Compound  Space group  Theory  Calculated band gap [eV]
RuCu4Zn2  R-3m  r²SCAN  0.00
Fr2Ta4O11  P-3m1  r²SCAN  3.28
KLuP2S6  P312  HSE  3.96
Ge3B4O8Te4  I-4  GGA-PBE  1.21
Sr3PbTe4  P4/mmm  HSE  1.83
Ca3Cu2Be2P4  P-3m1  HSE  0.35
α-thorium tetrachloride  -  HSE  5.39
Lu2HO2F  P42mc  r2SCAN+rVV10  4.57